DFT results

Task: estimate the PBE+D3(BJ) result for Zr2SSe3 (P3m1).
Answer: isotropic shear modulus μ (Hill approximation) 26.38 GPa, aggregate Young's modulus Y (VRH) 63.89 GPa, elastic tensor component C11 115.5 GPa, elastic tensor component C12 23.24 GPa and elastic tensor component C13 9.84 GPa

Q: What does DFT-r2SCAN give for AuCu3-type ThSn3?
A: The isotropic shear modulus μ (Hill approximation) is 30.37 GPa, the aggregate Young's modulus Y (VRH) is 80.11 GPa, the elastic tensor component C11 is 99.97 GPa, the elastic tensor component C12 is 60.71 GPa, the elastic tensor component C44 is 40.69 GPa and the Poisson's ratio (Voigt–Reuss–Hill average) is 0.319.

Q: What does PBE+D3(BJ) give for LiBeP (P4/nmm)?
A: The isotropic shear modulus μ (Hill approximation) is 50.43 GPa, the aggregate Young's modulus Y (VRH) is 122.4 GPa, the elastic tensor component C11 is 196.1 GPa, the elastic tensor component C12 is 7.44 GPa and the elastic tensor component C13 is 26.87 GPa.

Task: estimate the EAM (force field) result for fcc Au.
Answer: isotropic shear modulus μ (Hill approximation) 27.58 GPa, aggregate Young's modulus Y (VRH) 78.43 GPa, elastic tensor component C11 186.7 GPa, elastic tensor component C12 157.7 GPa and elastic tensor component C44 42.28 GPa
Experiment gives it a shear modulus of 28.2 GPa (polycrystal), a Young's modulus of 80 GPa (fcc, 293 K), a C11 of 186 GPa (single crystal, 298 K, adiabatic), a C12 of 157 GPa (fcc, single crystal, 298 K) and a C44 of 41.95 GPa (fcc, single crystal, 300 K).

Q: What does GFN1-xTB (tight binding) give for GaAl5P3As3 (P3m1, no. 156)?
A: The isotropic shear modulus μ (Hill approximation) is 32.98 GPa, the aggregate Young's modulus Y (VRH) is 85.05 GPa, the elastic tensor component C11 is 119.5 GPa, the elastic tensor component C12 is 45.65 GPa, the elastic tensor component C13 is 37.11 GPa and the elastic tensor component C33 is 127.6 GPa.

Task: estimate the SevenNet-l3i5 (machine-learned potential) result for Pd2SbHg (Fm-3m, no. 225).
Answer: isotropic shear modulus μ (Hill approximation) 11.01 GPa, aggregate Young's modulus Y (VRH) 31.97 GPa, elastic tensor component C11 118.4 GPa, elastic tensor component C12 109.3 GPa, elastic tensor component C44 19.64 GPa and Poisson's ratio (Voigt–Reuss–Hill average) 0.453

Q: What does DFT-PBE give for GeSi5C6 (P3m1)?
A: The isotropic shear modulus μ (Hill approximation) is 177.9 GPa, the aggregate Young's modulus Y (VRH) is 414.3 GPa, the elastic tensor component C11 is 465.8 GPa, the elastic tensor component C12 is 101.9 GPa and the elastic tensor component C13 is 52.01 GPa.

Task: estimate the SevenNet-0+D3(BJ) (machine-learned potential) result for ordered Sc0.8Al0.2N (R-3m, no. 166).
Answer: isotropic shear modulus μ (Hill approximation) 116.9 GPa, aggregate Young's modulus Y (VRH) 301.4 GPa, elastic tensor component C11 385.7 GPa, elastic tensor component C12 169.2 GPa, elastic tensor component C13 155.1 GPa and elastic tensor component C33 419.1 GPa

Q: What does MACE-MPA-0 (machine-learned potential) give for the gallium aluminum sulfide GaAlS3 (Cm, no. 8)?
A: The isotropic shear modulus μ (Hill approximation) is 31.66 GPa, the aggregate Young's modulus Y (VRH) is 82.99 GPa, the Poisson's ratio (Voigt–Reuss–Hill average) is 0.310, the longitudinal wave speed c_L in a polycrystal is 5.935 km/s, the shear sound speed (polycrystalline) is 3.111 km/s and the elastic Debye temperature θ_D is 384.4 K.

Task: estimate the Stillinger-Weber (force field) result for Hg2Cd2S3Se (P3m1, no. 156).
Answer: isotropic shear modulus μ (Hill approximation) 29.94 GPa, aggregate Young's modulus Y (VRH) 77.19 GPa, elastic tensor component C11 102.9 GPa, elastic tensor component C12 40.83 GPa, elastic tensor component C13 38.02 GPa and elastic tensor component C33 109.0 GPa

Q: What does PET-OMat-S (machine-learned potential) give for intermetallic TaMoCo4Ni2 (Amm2, no. 38)?
A: The isotropic shear modulus μ (Hill approximation) is 109.8 GPa, the aggregate Young's modulus Y (VRH) is 284.0 GPa, the Poisson's ratio (Voigt–Reuss–Hill average) is 0.293, the longitudinal wave speed c_L in a polycrystal is 5.822 km/s, the shear sound speed (polycrystalline) is 3.152 km/s and the elastic Debye temperature θ_D is 459.6 K.

Q: What does PET-MAD-S 1.6 (machine-learned potential) give for Nb6AlSiC4 (P-6m2, no. 187)?
A: The isotropic shear modulus μ (Hill approximation) is 112.3 GPa, the aggregate Young's modulus Y (VRH) is 284.1 GPa, the elastic tensor component C11 is 316.1 GPa, the elastic tensor component C12 is 112.2 GPa, the elastic tensor component C13 is 164.8 GPa and the elastic tensor component C33 is 302.0 GPa.

Q: What does PET-OMat-S+D3(BJ) (machine-learned potential) give for InSbSe2Te (R3m, no. 160)?
A: The isotropic shear modulus μ (Hill approximation) is 13.50 GPa, the aggregate Young's modulus Y (VRH) is 36.30 GPa, the elastic tensor component C11 is 75.50 GPa, the elastic tensor component C12 is 37.78 GPa, the elastic tensor component C13 is 27.23 GPa and the elastic tensor component C33 is 39.86 GPa.

Task: estimate the SevenNet-0 (machine-learned potential) result for TaNbC2 (P-3m1).
Answer: isotropic shear modulus μ (Hill approximation) 136.2 GPa, aggregate Young's modulus Y (VRH) 351.9 GPa, elastic tensor component C11 447.7 GPa, elastic tensor component C12 180.4 GPa, elastic tensor component C13 195.7 GPa and elastic tensor component C33 503.9 GPa

Q: What does SevenNet-0 (machine-learned potential) give for ScAlO3 (R3) (R3 order with 50% unlike pairs)?
A: The isotropic shear modulus μ (Hill approximation) is 89.95 GPa, the aggregate Young's modulus Y (VRH) is 234.0 GPa, the highest Γ-point phonon frequency of the simulation cell is 732.4 cm^-1, the total-energy difference E − E(ordered R3c) is 28.01 meV atom⁻¹, the Poisson's ratio (Voigt–Reuss–Hill average) is 0.300 and the longitudinal wave speed c_L in a polycrystal is 9.031 km/s.
In the lab, ScAlO3 (perovskite, Pnma) shows a shear modulus of 140 GPa (isotropic aggregate) and a longitudinal speed of sound of 10.08 km/s (isotropic aggregate).

Q: What does LAK give for wurtzite AlAs (P63mc)?
A: The isotropic shear modulus μ (Hill approximation) is 46.83 GPa, the aggregate Young's modulus Y (VRH) is 115.7 GPa, the elastic tensor component C11 is 142.1 GPa, the elastic tensor component C12 is 45.93 GPa and the elastic tensor component C13 is 29.53 GPa.
When AlAs (F-43m) is measured, the shear modulus is 44 GPa and the Young's modulus is 116 GPa.

Q: What does MACE-MPA-0 (machine-learned potential) give for Lu2TaNbO8 (C2)?
A: The isotropic shear modulus μ (Hill approximation) is 70.37 GPa, the aggregate Young's modulus Y (VRH) is 184.0 GPa, the Poisson's ratio (Voigt–Reuss–Hill average) is 0.307, the longitudinal wave speed c_L in a polycrystal is 5.417 km/s, the shear sound speed (polycrystalline) is 2.858 km/s and the elastic Debye temperature θ_D is 414.6 K.

Task: estimate the DFT-PBEsol result for ThBi2 (P4/nmm).
Answer: isotropic shear modulus μ (Hill approximation) 29.73 GPa, aggregate Young's modulus Y (VRH) 78.38 GPa, elastic tensor component C11 113.6 GPa, elastic tensor component C12 72.92 GPa, elastic tensor component C13 45.08 GPa and elastic tensor component C33 101.7 GPa

Task: estimate the PET-OMat-S (machine-learned potential) result for TiSi3C4 (P3m1, no. 156).
Answer: isotropic shear modulus μ (Hill approximation) 107.1 GPa, aggregate Young's modulus Y (VRH) 270.0 GPa, elastic tensor component C11 392.7 GPa, elastic tensor component C12 102.3 GPa, elastic tensor component C13 68.80 GPa and elastic tensor component C33 427.6 GPa

Task: estimate the MACE-MPA-0 (machine-learned potential) result for the magnesium manganese telluride MgMnTe2 (Cm, no. 8).
Answer: isotropic shear modulus μ (Hill approximation) 11.92 GPa, aggregate Young's modulus Y (VRH) 32.38 GPa, highest Γ-point phonon frequency of the simulation cell 239.3 cm^-1, Poisson's ratio (Voigt–Reuss–Hill average) 0.358, longitudinal wave speed c_L in a polycrystal 3.625 km/s and shear sound speed (polycrystalline) 1.705 km/s

Q: What does PET-OMat-S (machine-learned potential) give for the zirconium palladium silicide ZrPdSi2 (Pmc2_1, no. 26)?
A: The isotropic shear modulus μ (Hill approximation) is 46.71 GPa, the aggregate Young's modulus Y (VRH) is 125.2 GPa, the Poisson's ratio (Voigt–Reuss–Hill average) is 0.340, the longitudinal wave speed c_L in a polycrystal is 5.490 km/s, the shear sound speed (polycrystalline) is 2.703 km/s and the elastic Debye temperature θ_D is 355.1 K.

Task: estimate the rigid-ion Morse (force field) result for the barium strontium titanium oxide BaSr2Ti3O9 (P-3m1, no. 164).
Answer: isotropic shear modulus μ (Hill approximation) 92.46 GPa, aggregate Young's modulus Y (VRH) 234.1 GPa, elastic tensor component C11 313.5 GPa, elastic tensor component C12 104.8 GPa, elastic tensor component C13 81.65 GPa and elastic tensor component C33 334.9 GPa

Q: What does EAM (force field) give for WCuAl10 (R-3)?
A: The isotropic shear modulus μ (Hill approximation) is 27.73 GPa, the aggregate Young's modulus Y (VRH) is 75.34 GPa, the elastic tensor component C11 is 141.0 GPa, the elastic tensor component C12 is 79.32 GPa, the elastic tensor component C13 is 60.26 GPa and the elastic tensor component C33 is 123.7 GPa.

Q: What does SevenNet-0 (machine-learned potential) give for the barium titanium lead oxide Ba2TiPbO6 (P4/mmm, no. 123)?
A: The isotropic shear modulus μ (Hill approximation) is 75.74 GPa, the aggregate Young's modulus Y (VRH) is 187.2 GPa, the elastic tensor component C11 is 218.0 GPa, the elastic tensor component C12 is 65.16 GPa, the elastic tensor component C13 is 66.48 GPa and the elastic tensor component C33 is 232.4 GPa.